At the MS0 level, HfPt2S2Se4 in P-3m1 (remark: doubtful: it includes the strain energy of another functional's geometry) shows an E_f of -0.82 eV atom⁻¹.